According to PBEsol, for the best-conducting or the mean polarisation, Ti$_4$Li$_3$O$_8$ in P$\bar{4}$m2 (wavelength: 555, thickness: 200) has a lowest plasmon energy (best-conducting or mean polarization) of 2.05 eV. At the r2SCAN, for the best-conducting or the mean polarisation level, CaNiH3 in Pm-3m shows a lowest plasmon energy (best-conducting or mean polarization) of 1.98 eV. According to r2SCAN, for the best-conducting or the mean polarisation, PdNa$_3$C$_2$ in R$\bar{3}$m has a lowest plasmon energy (best-conducting or mean polarization) of 1.64 eV. At the r2SCAN, for the best-conducting or the mean polarisation level, Cu64O in Amm2 (remark: above a zero of ε1 at 4.72 eV that is too damped to count) shows a lowest plasmon energy (best-conducting or mean polarization) of 10.26 eV. At the r2SCAN, for the best-conducting or the mean polarisation level, PdLi$_3$ in Fm$\bar{3}$m shows a lowest plasmon energy (best-conducting or mean polarization) of 7.12 eV. According to r2SCAN, for the best-conducting or the mean polarisation, Ir$_2$ScO$_6$ in P$\bar{3}$1m has a lowest plasmon energy (best-conducting or mean polarization) of 1.55 eV. At the r2SCAN, for the best-conducting or the mean polarisation level, Sc2Zr3N4 in P-3m1 (remark: above a zero of ε1 at 0.38 eV that is too damped to count) shows a lowest plasmon energy (best-conducting or mean polarization) of 14.71 eV. At the r2SCAN, for the best-conducting or the mean polarisation level, Sn$_4$MgLi$_7$Na$_4$ in P$\bar{4}$3m shows a lowest plasmon energy (best-conducting or mean polarization) of 1.65 eV.